{"compound": "C interstitial near the nitrided SiO2/4H-SiC interface on the polar (0001) and (000-1) faces", "system": "0.4 Å into the 4H-SiC from interface 1, the Si face, (0001), of 4H-SiC against nitrided SiO2, bonded to 4 Si at charge +2, bonded to 4 Si at charge -2", "method": "TASK", "remark": "one site in one model; shallow levels aren't counted; the defect moves or rebonds away from this site; a charge may be bound only by the small cell; its depth differs with its charge", "stable charge state at the VBM of 4H-SiC [e]": 2, "q at EF = E_CBM (4H-SiC) [e]": -2}